DFT results

HSE06 hybrid DFT run on Sc4SbP2S (#65) finished: formation energy = -1.61 eV per atom
DFT-LDA run on CsHSe (#160), (11-20) slab, 11.2 Å film finished: theoretical smallest direct gap = 2.690 eV
r2SCAN-L run on MnFeCo4Pd2Ni8 (#69) (remark: doubtful: it includes the strain energy of another functional's geometry) finished: formation energy = 0.01 eV per atom
r2SCAN meta-GGA run on Y5CuTe4 (#87), (110) slab, 13.4 Å film finished: mean distance to the nearest neighbour = 2.883 Å, distance between the film's outermost nuclei = 12.51 Å, shortest distance between two atoms = 2.623 Å
r2SCAN+SOC run on Al7P4As3 (#146), silicon incorporated on the phosphorus sublattice (site 2 of 2), 1 in 12 finished: substitution energy = 2.92 eV
HISS+SOC run on MgLaPd2Ge2, (10-10) film, about 8 Å thick (on the ordered crystal's own axes) finished: density of states within about 0.2 eV of the Fermi level = 0.371 states/eV per atom
r2SCAN+SOC run on La5NS4 (#166) finished: theoretical band gap = 0.00 eV
GGA-PBEsol run on Cd2Hg5Te7 (#119), neutral cadmium vacancy, 28-atom cell (remark: doubtful) finished: net spin moment of the cell = 0.350 μB, largest spin moment on one atom = 0.051 μB
GGA-PBEsol run on UNi2As2 (#129), (100) slab, 6.2 Å film finished: density of states within about 0.2 eV of the Fermi level = 1.873 states/eV per atom, spin polarisation near the Fermi level = 65.85 %, largest spin moment on one atom = 2.067 μB
HSEsol run on MnAs2F12 (P-1), sheet, 1 layer finished: largest spin moment on one atom = 4.472 μB
DFT-LDA run on ordered Sn0.25Ge0.75O2 (#10), selenium incorporated on the oxygen sublattice (site 3 of 4), 1 in 32 finished: theoretical gap between filled and empty levels = 0.524 eV
r2SCAN meta-GGA run on ordered Ga0.2Al0.8P0.2As0.8 (#8), (010) slab, 4.0 Å film finished: surface energy = 0.69 J/m²
r2SCAN meta-GGA run on Mg5Pt20Zn14Sn (#87) (remark: doubtful) finished: density of states within about 0.4 eV of the Fermi level = 0.226 states/eV per atom
GGA-PBEsol run on ordered Hf0.25Zr0.5Ti0.25Si2 (#38), neutral zirconium vacancy, 36-atom cell, from the pure elements finished: formation energy = 3.67 eV
GGA-PBEsol run on Ir2CoPt (#99), aluminum incorporated on the cobalt sublattice, 1 in 8 finished: density of states within about 0.4 eV of the Fermi level = 1.145 states/eV per atom, spin polarisation near the Fermi level = -12.68 %, net spin moment of the cell = 9.688 μB, largest spin moment on one atom = 1.511 μB
GGA-PBEsol run on In2Ga2SnO8 (#2) (remark: doubtful: it relaxed to a cell whose proportions differ from the given one's by over 8%) finished: theoretical widest gap near the Fermi level = 1.563 eV, theoretical gap between filled and empty levels = 1.563 eV
GGA-PBEsol run on HoCuAs2 (#129), (100) slab, 3.9 Å film (remark: doubtful) finished: density of states within about 0.2 eV of the Fermi level = 1.081 states/eV per atom
SG4 run on BaAu2GaAl (I-4m2), (100) surface, 4.5 Å film finished: density of states within about 0.2 eV of the Fermi level = 0.997 states/eV per atom
r2SCAN+rVV10 run on MgPt3O6 (Cmmm), Li substituting for Mg, 1 in 4 (remark: doubtful) finished: net spin moment of the cell = 0.333 μB, largest spin moment on one atom = 0.066 μB
r2SCAN meta-GGA run on MnGa2Se4 (I-4), Ge substituting for Ga (site 2 of 2), 10% Ge finished: lattice constant a = 5.690 Å, lattice constant c = 10.94 Å, mean distance from the doped site to its 4 nearest neighbours = 2.531 Å, change in volume per atom = 0.424 %
r2SCAN meta-GGA run on chalcopyrite ZnGeSb2, tin incorporated on the antimony sublattice, 1 in 16 finished: theoretical gap between filled and empty levels = 0.000 eV
HSE06 hybrid DFT run on ZrCo3B2 (#166), niobium incorporated on the zirconium sublattice (site 1 of 2), 1 in 6 finished: density of states within about 0.4 eV of the Fermi level = 0.303 states/eV per atom
SCAN run on LaNiGe (#194), neutral lanthanum vacancy, 24-atom cell finished: density of states within about 0.4 eV of the Fermi level = 0.919 states/eV per atom
r2SCAN+SOC run on ScInTe2 (#160), bismuth incorporated on the tellurium sublattice (site 1 of 2), 1 in 14 finished: density of states within about 0.4 eV of the Fermi level = 0.138 states/eV per atom
r2SCAN meta-GGA run on TiTe (#62), bromine incorporated on the tellurium sublattice, 1 in 16 finished: substitution energy = 0.31 eV
r2SCAN meta-GGA run on ordered Ta1.75Nb0.25N (#156), neutral tantalum vacancy (site 5 of 7), 48-atom cell finished: density of states within about 0.4 eV of the Fermi level = 0.415 states/eV per atom
r2SCAN meta-GGA run on Nb5Cr (#65), zirconium incorporated on the niobium sublattice (site 2 of 3), 2.22% Zr finished: lattice constant a = 4.655 Å, lattice constant b = 13.55 Å, lattice constant c = 3.237 Å, mean distance from the doped site to its 14 nearest neighbours = 3.048 Å, change in volume per atom = 0.326 %
GGA-PBEsol run on La3CuO6 (#10) finished: volume = 14.5 Å³ per atom
GGA-PBEsol run on UOSe (P4/nmm), (100) surface, 5.7 Å film (remark: doubtful) finished: density of states within about 0.2 eV of the Fermi level = 2.084 states/eV per atom, spin polarisation near the Fermi level = 99.62 %
r2SCAN meta-GGA run on Y8ZnP3Te4 (#166), selenium incorporated on the phosphorus sublattice, 1 in 6 finished: density of states within about 0.4 eV of the Fermi level = 0.401 states/eV per atom
r2SCAN+rVV10+SOC run on Ti2W2C3 (#160), hafnium incorporated on the titanium sublattice (3-fold site), 1 in 8 (remark: doubtful: it includes the strain energy of another functional's geometry) finished: substitution energy = 0.18 eV
r2SCAN+SOC run on VIr3 (#194) finished: density of states within about 0.2 eV of the Fermi level = 0.380 states/eV per atom